SrRuO3 (I4/mcm) (biaxially strained by +1.5% in the (001) plane) was studied in PBEsol, where its out-of-plane strain ε_⊥ for the (001) orientation equals -1.340 %. Within PBE, L10 PtZn (P4/mmm) (biaxially strained by -0.5% in the (001) plane) is found to have an out-of-plane strain ε_⊥ for the (001) orientation of 0.779 %. Co2PdPtCu4 (P4mm) (biaxially strained by +1.5% in the (001) plane) was studied in PBE, where its out-of-plane strain ε_⊥ for the (001) orientation equals -2.287 %. CdGeS2 (I4/mcm) (biaxially strained by +3.6% in the (001) plane) was studied in rev-vdW-DF2, where its out-of-plane strain ε_⊥ for the (001) orientation equals -0.267 %. Within PBE, Zn2STe (P-4m2) (-1% biaxial strain in the (001) plane) is found to have an out-of-plane strain ε_⊥ for the (001) orientation of 1.126 %. Within PBE, Ni2PCl (P-4m2) (biaxially strained by +2% in the (001) plane) is found to have an out-of-plane strain ε_⊥ for the (001) orientation of -1.354 %. Within r2SCAN, LuCu4Al8 (I4/mmm) (+1% biaxial strain in the (001) plane) is found to have an out-of-plane strain ε_⊥ for the (001) orientation of -0.454 %. Within PBEsol, Ta5Ti2Ru7 (P4/mmm) (+0.75% biaxial strain in the (001) plane) is found to have an out-of-plane strain ε_⊥ for the (001) orientation of -1.034 %.